DFT results

formula & space group & functional & density ρ [g/cm^3] & E$_{compound}$ − E$_{competing}$ phases [meV per atom] & atomisation energy per atom [eV per atom] & electronic density of states at the Fermi level N(E$_F$) [per eV per atom] \\
\hline
RbYPt4 & R-3m & r2SCAN meta-GGA & 13.31 & 59 & 5.30 & 0.60 \\